DFT results

optB88-vdW//rev-vdW-DF2 gives the decomposition of surface-bound NH2N to surface-bound NHN and hydrogen adatom on Rh(100) (remark: the same calculation in rev-vdW-DF2 missed its lab check) a reaction barrier measured from the adsorbed reactant of 0.76 eV.
optB88-vdW//rev-vdW-DF2 gives the decomposition of surface-bound HCOOH to surface-bound HCOO and H on Ru(0001) with 4.9 coadsorbed C2H5 per nm² (slab area 1.02 × 10⁻¹⁴ cm² per cell) (remark: the same calculation in rev-vdW-DF2 missed its lab check on clean surfaces' barriers; the layer has a lower arrangement that the search missed; the search may have missed a lower arrangement of the layer) a reaction barrier measured from the adsorbed reactant of 0.27 eV, a reverse activation energy relative to the separately adsorbed products of 1.57 eV and an ETS(covered) − ETS(clean), both relative to the gas phase of 0.07 eV.
optB88-vdW//rev-vdW-DF2 gives CH3CH2I(ads) → C2H5(ads) + I(ads) on Ir(111) at a F precoverage of 11.6 nm⁻² (slab area 1.03 × 10⁻¹⁴ cm² per cell) (remark: the same calculation in rev-vdW-DF2 missed its lab check on clean surfaces' barriers) a reaction barrier measured from the adsorbed reactant of 0.43 eV, a reverse activation energy relative to the separately adsorbed products of 1.54 eV and an ETS(covered) − ETS(clean), both relative to the gas phase of -1.13 eV.
rev-vdW-DF2 predicts that the decomposition of surface-bound MoCl4 to surface-bound MoCl3 and Cl on Mo(110) with 10.7 coadsorbed CO per nm² (slab area 1.12 × 10⁻¹⁴ cm² per cell) (remark: this method missed its lab check on clean surfaces' barriers; it may split as it lands; a ligand has nearly left the adsorbed molecule; the saddle has no imaginary mode on a rigid slab) has a reaction barrier measured from the adsorbed reactant of 0.25 eV.